Within r²SCAN+rVV10, an O atom (bonded to C and Si) of intact adsorbed Si(nPr)(OMe)3 on (0001) face of ruthenium with 25% of its hcp hollows filled by oxygen in a 2×2 superstructure (surface coverage 0.57 nm⁻²) is found to have an O–C bond length of 1.43 angstrom, an O–Si bond length of 1.62 angstrom and a z − z(top heavy atom of the adsorbate-free surface) of 3.4 angstrom. Within r²SCAN+rVV10, an O atom (in C8H10O2Ru; bonded to C, and to Hf of the surface) of the adsorbed product of the step Ru(dmbd)(CO)3 → Ru(dmbd)(CO)2* + CO (dmbd = 2,3-dimethylbutadiene) on monoclinic HfO2(-111) hydroxylated to 2.3 bridged and 2.3 terminal OH groups/nm² (surface coverage 0.76 nm⁻²) (remark: the product may have lower forms) is found to have an O–C bond length of 1.18 angstrom, an adsorbate–surface O–Hf bond length of 2.40 angstrom and a z − z(top heavy atom of the adsorbate-free surface) of 0.7 angstrom. An O atom (in C12H10Co2O6; bonded to C, and to 2 Mo of the surface) of reacted dicobalt hexacarbonyl tert-butylacetylene (rearranged) on Mo(110)-(2×1) with 0.5 ML of O in threefold hollow sites (surface coverage 0.55 nm⁻²) was studied in r²SCAN+rVV10 (remark: other products may be lower), where its O–C bond length equals 1.32 angstrom, its distance from O to the nearest surface Mo atom equals 2.11 angstrom, its length of the longest bond from oxygen to surface molybdenum equals 2.25 angstrom and its z − z(top heavy atom of the adsorbate-free surface) equals 0.6 angstrom. Within r²SCAN+rVV10, an O atom (in C6H15O3Ti; bonded to C and Ti, and to Ti of the surface) of the adsorbed product of the step O-H* + Ti(OEt)4 → O-Ti(OEt)3* + EtOH on hydroxylated (001) face of anatase-phase TiO2 bearing 4.7 terminal OH groups per square nanometer (surface coverage 0.78 nm⁻²) (remark: the real surface's full reconstruction is left out; the product may have lower forms) is found to have an O–C bond length of 1.44 angstrom, an O–Ti bond length of 1.98 angstrom, an adsorbate–surface O–Ti bond length of 2.00 angstrom and a z − z(top heavy atom of the adsorbate-free surface) of 0.4 angstrom.